Simulation summary

Crystal & Space group & System & Theory & Lowest of the three principal plasma energies [eV] & Transparency bandwidth above the lowest plasmon energy [eV] & R at 633 nm [%] & −Re(ε)/Im(ε) at a wavelength of 633 nm & L* & CIE a* \\
\hline
monoclinic KAgCuO$_4$ & C2/m & wavelength: 633, thickness: 10 & r²SCAN & 0.25 & 1.54 & 15 & 0.00 & 51 & 1 \\